DFT results

We ran r2SCAN on NbWTi2O8 in Immm, #71 and found that its formation energy from the elements is -2.87 eV/atom.
We ran PBE on ZnCdIn4O8 in F-43m, #216 and found that its formation energy from the elements is -1.48 eV/atom.
When a 2D sheet of Sn3S4Se2 in Cm, #8 (1 layer) is calculated with PET-OMAD-S+D3(BJ) (machine-learned potential), the formation energy from the elements is -0.38 eV/atom.
When NbWSi4 in C2/m is calculated with PET-OMAD-S (machine-learned potential), the formation energy from the elements is -0.51 eV/atom.
We ran r2SCAN on WMo2 in Fmmm, #69 (remark: doubtful: it includes the strain energy of another functional's geometry) and found that its formation energy from the elements is 0.01 eV/atom.
We ran PBEsol on TiWTe8 in P422, #89 and found that its formation energy from the elements is -0.20 eV/atom.
When C40 NbSi2 is calculated with r2SCAN (remark: doubtful: it includes the strain energy of another functional's geometry), the formation energy from the elements is -0.53 eV/atom. Experiment gives it a formation enthalpy of -138 kJ/mol (298 K).
We ran PET-MAD-S 1.6+D3(BJ) (machine-learned potential) on In5P2As3 in R3m, #160 and found that its formation energy from the elements is -0.36 eV/atom.
We ran PBE+D3 on Na3AsSe3 in P213, #198 (remark: doubtful: it includes the strain energy of another functional's geometry) and found that its formation energy from the elements is -0.89 eV/atom.
When Cd2TeSe in Cm, #8 is calculated with PBE+D3(BJ) (remark: doubtful: it includes the strain energy of another functional's geometry), the formation energy from the elements is -0.44 eV/atom.
We ran LDA on CoPdSi2 in P21, #4 (remark: doubtful: it includes the strain energy of another functional's geometry) and found that its formation energy from the elements is -0.53 eV/atom.
When NiCu2 in Immm, #71 is calculated with PBEsol, the formation energy from the elements is 0.02 eV/atom.